Task: estimate the r²SCAN result for BaCa6Mg6 in Immm.
Answer: ρ × λ (worst axis) 21.7 ×10⁻¹⁶ Ω m²

Task: estimate the r2SCAN+rVV10 result for orthorhombic C8H6Br2CdN4 in Cmcm.
Answer: electron effective mass along c 2.2 m₀ and electron effective mass along the b axis 36 m₀